hafnium zirconate (HfZrO$_4$) in P2$_1$, scandium atom occupying a zirconium lattice site (ScZr), alloy with ordered site occupancies by HSE06 hybrid DFT (remark: less sure for a partly filled d or f shell; the host's gap may be too narrow; not checked against measurements) -> (+/−) level relative to the valence band maximum 1.04 eV, (+/−) level's depth below the conduction band minimum 4.70 eV
the gas-phase ligand exchange Ru(CH2CHCH2)2(cod) + SiH2Cl2 → Ru(CH2CHCH2)(cod)Cl + SiH2ClCH2CHCH2, cod: 1,5-cyclooctadiene by ωB97M-V//ωB97X-D3(BJ) -> Eckart transmission coefficient for the highest-energy transition state at 100 °C 1.1, Eckart transmission coefficient for the highest-energy transition state at 200 °C 1, Eckart transmission coefficient for the highest-energy transition state at 300 °C 1, Eckart transmission coefficient for the highest-energy transition state at 400 °C 1
diffusion of the interstitial F along the Σ11 (113)[1-10] symmetric tilt grain boundary in fluorite CoSi2 by DFT (PBEsol) (remark: not checked against measurements; some host atoms leave their sites in the lowest form; not relaxed in its magnetic state) -> ΔE$_m$ ([1$\bar{1}$0]) 2.31 eV, lowest activation energy for migration along the boundary minus that in the bulk 0.84 eV, migration barrier in the easiest direction minus the bulk's, plus the segregation energy -0.90 eV
Al vacancy near the pseudomorphic Al$_{0.25}$Ga$_{0.75}$N/GaN(0001) interface, in Al$_{0.25}$Ga$_{0.75}$N, 4.2 Å from interface 1 (GaN (0001), Ga face, against Al$_{0.25}$Ga$_{0.75}$N), 4 N first neighbours by TASK (remark: one site in one model; the defect moves or rebonds away from this site; the same calculation in HSE06 missed its lab check) -> effective correlation energy U for defect charge q = +3 1.09 eV
ZnO(10$\bar{1}$0) (wurtzite), fluorinated, 11.9 F per square nanometre, Cl atom (in BCl2; bonded to B; one of 2 alike) of reacted BCl3 (split into BCl2 (on O) and Cl (on Zn)), at a coverage of 0.75/nm² by r²SCAN ΔSCF on r²SCAN+rVV10 geometries (remark: its lab check passed, but had no case like this; the surface is metastable, as it has a lower form; other products may be lower) -> Cl 2p3/2 core-level binding energy (CLBE, from the surface's pre-adsorption vacuum level, aligned to one measured peak) 206.38 eV
N-decorated O vacancy near the interface of amorphous ZrO$_2$ on amorphous Al$_2$O$_3$, within non-crystalline Al$_2$O$_3$, 0.1 Å from interface no. 1 by HSE06 hybrid DFT (remark: one site in one model; a metastable level; the defect moves or rebonds away from this site; includes a wider rearrangement of the stack; its depth differs with its charge; this method missed its lab check) -> +3/+2 trap level above the valence band edge of amorphous ZrO$_2$ 1.84 eV, +2/+1 trap level above the valence band edge of amorphous ZrO$_2$ 1.56 eV
Sr/Nb co-substituted Pca2₁ ZrO$_2$ (Sr on 6.25% of cation sites, Nb on 12.5% of cation sites), no applied stress, one SQS realization with cell contents Zr$_{26}$Nb$_4$Sr$_2$O$_{64}$ by DFT (PBEsol) (remark: not checked against measurements) -> VRH bulk modulus 187 GPa, polycrystalline shear modulus in the Hill approximation 88 GPa
B diffusion along the Σ7 (21-30)[0001] symmetric tilt grain boundary in hcp Ru by DFT (PBEsol) (remark: the same calculation in r2SCAN missed its lab check) -> [0001] diffusion activation energy, migration plus any defect formation 1.24 eV, [4$\bar{5}$10] diffusion activation energy, migration plus any defect formation 2.46 eV, change in diffusion activation energy from bulk to boundary (direction of lowest activation energy) -0.57 eV, activation enthalpy of s·δ·D$_{gb}$ relative to volume diffusion, lowest-energy direction -2.65 eV
zinc-blende aluminium arsenide in F$\bar{4}$3m, nickel atom occupying an aluminum lattice site (NiAl), charge state 0, 3 unpaired spins by r2SCAN meta-GGA -> Ni–As distance to the 4 nearest As neighbors 2.37 Å, radial force constant k$_r$ between Ni and each of its 4 nearest As neighbours 4.8 eV/Å²
step Si(NH$_2$)$_3$(OSi(OH)$_3$) + H$_2$O → Si(OH)(NH$_2$)$_3$ + Si(OH)$_4$ in aqueous medium, 1 M undissociated species in pure water, implicit solvent only by LC-ωPBE-D3(BJ)/SMD//B3LYP-D4 (remark: checked against only a few measurements) -> reaction Gibbs energy Δ$_r$G at 25 °C 9.6 kJ mol⁻¹
zirconium monocarbide (ZrC) in Fm$\bar{3}$m, vacancy-mediated iron diffusion, substituting for Zr, as a complex with a vacant Zr site by PBEsol on r²SCAN geometries -> Fe magnetic moment in the lowest-energy configuration 1.09 μB
monoclinic hafnium dioxide, carbon-tantalum pair (CO–TaHf), q = +3, 3-fold coordinated O site, host O–Hf bond lengths 2.04–2.14 Å by r2SCAN meta-GGA (remark: such values missed their lab check, which had only other elements) -> Hf 4f binding energy shift relative to defect-free bulk in the initial-state approximation (single atom 3.1 Å from the defect centre) 0.93 eV, Hf 4f binding energy shift relative to defect-free bulk in the initial-state approximation (single atom 3.2 Å from the defect centre) 0.79 eV, Hf 4f binding energy shift relative to defect-free bulk in the initial-state approximation (single atom 3.3 Å from the defect centre) 0.39 eV, Hf 4f binding energy shift relative to defect-free bulk in the initial-state approximation (single atom 4.2 Å from the defect centre) 0.58 eV
cubic yttrium(III) oxide in Ia$\bar{3}$, vacancy-hydrogen pair (V$_{O}$–H$_{i}$), charge +1, atom: Y with 5 O at 2.19 to 2.30 Å and 1 H at 2.38 Å, 2.4 Å from the defect by r2SCAN meta-GGA (remark: the H fills the vacancy) -> QTAIM atomic charge of Y in the ground state 2.17 e, Bader charge difference Δq of Y (defective minus pristine crystal) -0.03 e
TMS-functionalized amorphous SiO$_2$ with 2.1 O-TMS groups/nm² and 2.1 OH groups/nm², etch step (*O)3Si(OSi(CH3)3) + H2O(g) → (*O)3Si(OH) + Si(CH3)3(OH)(g) (H2O replacing OSi(CH3)3), Si site, reactant r(Si-O) = 1.59, 1.61, 1.65, 1.65 Å, rupture of the 1.59 Å bond, A$_{cell}$ = 1.45 nm² by transition-state theory on rev-vdW-DF2//r²SCAN+rVV10 (remark: r2SCAN+rVV10 missed its lab check on barriers; one patch of a glass that a learned potential made; one site of one small amorphous model) -> base-10 logarithm of the reaction rate in s⁻¹ per unoccupied site, starting from the gaseous reactant at 1 Torr and 25 °C -11.6, base-10 logarithm of the reaction rate in s⁻¹ per unoccupied site, starting from the gaseous reactant at 1 Torr and 250 °C -5.8, base-10 logarithm of the reaction rate in s⁻¹ per unoccupied site, starting from the gaseous reactant at 1 Torr and 600 °C -2.6, base-10 logarithm of the first-order rate constant in s⁻¹ for reaction of the adsorbed reactant at 25 °C -6.7, base-10 logarithm of the first-order rate constant in s⁻¹ for reaction of the adsorbed reactant at 250 °C 1.1, base-10 logarithm of the first-order rate constant in s⁻¹ for reaction of the adsorbed reactant at 600 °C 5.2
non-crystalline In-Ga oxide of metal composition In:Ga = 1:5, O atom (bonded to 3 Ga at 1.86 to 2.08 Å), pristine structure from quench run 5 by r²SCAN with semicore states (remark: such values missed their lab check; a learned potential made the glass) -> NQCC C_Q for ¹⁷O 3.98 MHz
O interstitial near the SiO$_2$–Si(111) interface, 2.9 Å into the amorphous SiO2 from interface 1, bonded to 1 O + 1 Si at charge 0, bonded to 2 Si at charge -2, Fermi level at the VBM of Si, against O2 molecules by r2SCAN meta-GGA (remark: one site in one model; not checked against measurements) -> E^f (q = 0) 1.51 eV, E^f (q = -1) 1.59 eV